compound	space group	functional	result
Al4 As5 B2 P1	P3m1, No. 156	r2SCAN meta-GGA	theoretical E$_g$^dir 0.618 eV
Be3 Cd1 Hg3 S7	R3m, No. 160	PET-OMAD-S (machine-learned potential)	bulk modulus B 66 GPa